Computed values

Formula & System & Theory & Remark & log10 of the relative uptake rate on Mo(110) versus HfO$_{2}$ at 250 °C & log10 of the relative uptake rate on Mo(110) versus HfO$_{2}$ at 400 °C & log10 of the relative uptake rate on Mo(110) versus HfO$_{2}$ at 550 °C \\
\hline
bare Mo(110) as against amorphous HfO$_{2}$ with 6.7 × 10¹⁴ OH/cm² & initial uptake of MoO2Cl2 after the inhibitor 3-hexyne (100 Pa; a full layer wherever it stays), precursor supplied at 10 Pa & transition-state theory on rev-vdW-DF2//r2SCAN+rVV10 (no better than guessing on published processes) & this method missed its lab check on sticking probabilities; first steps on ideal surfaces, not a film's selectivity; one patch of a glass that a learned potential made; this approach missed its lab check on selectivity; uptake on Mo(110) is rough & -7.7 & -7.0 & -6.2 \\